1. Tl4Ga4SSe7 (P3m1): PBE+D3(BJ) atomic volume 27.0 Å³ per atom
2. ordered Sn0.25Si0.75O2 (No. 5): mBJ theoretical energy band gap 5.80 eV